- ZnAg$_{6}$Sr$_{2}$ (space group P$\bar{3}$m1, #164): r²SCAN R(450 nm) 72 %, R(550 nm) 77 %, R(633 nm) 78 %, R(650 nm) 77 %
- GaRu$_{4}$Hf$_{3}$ (space group Pmmm, #47): r²SCAN R(450 nm) 47 %, R(550 nm) 46 %, R(633 nm) 47 %, R(650 nm) 47 %